{"formula": "β-Si3N4(0001) functionalized with NH2 at 6.0/nm² and NH at 6.0/nm²", "case": "loss peak (mostly the scissor of NH2 bonded to Si) in the infrared difference spectrum (after less before, reacting groups only, field normal to the surface, 20 cm-1 line width) of the step N-H* + SiMe3(NMe2) → N-SiMe2(NMe2)* + CH4, in-plane cell area of 1.5 nm²", "xc": "r²SCAN+rVV10", "remark": "not checked against measurements; the product may have lower forms", "infrared (IR) absorption intensity lost per simulation cell, as for one line of the same height [km/mol]": 71}